Simulation summary

reaction Ru(PhEt)(chd)* → Ru(cyclo[CH2CHCHCHCHCH])(PhEt)* + H* on Ru(10-15) precovered with 5.9 NH per nm², 1.69 nm² cell, PhEt: ethylbenzene, chd: 1,3-cyclohexadiene by RPBE//rev-vdW-DF2 (remark: the barrier may be far too high, as the path may not begin at the reactant's lowest pose; the layer rearranges into a higher form than its reference, and a lower one may exist; the search may have missed a lower arrangement of the layer; the barrier may be too low, as DFT didn't follow the whole path) → transition-state energy relative to the gas-phase reactant 1.50 eV
dissociation of adsorbed CH3CH(CH3)OH into adsorbed CH3CH(CH3)O and H on PF3-precovered Rh(111) (3.0 PF3 per nm²), surface cell area 1.01 nm² by r²SCAN+rVV10//rev-vdW-DF2 (remark: the same calculation in rev-vdW-DF2 missed its lab check on clean surfaces' barriers; any barrier to entering the layer is left out; the slab's lower magnetic state isn't used) → transition-state energy relative to the gas-phase reactant -0.27 eV
reaction chd* → cyclo[CH2CHCHCHCHCH]* + H* on Mo(110) precovered with 2.3 acac per nm², 1.75 nm² cell, acac: acetylacetonate, chd: 1,3-cyclohexadiene by r²SCAN+rVV10//rev-vdW-DF2 (remark: the same calculation in rev-vdW-DF2 missed its lab check on clean surfaces' barriers; the layer has a lower arrangement that the search missed; any barrier to entering the layer is left out) → transition-state energy relative to the gas-phase reactant -1.61 eV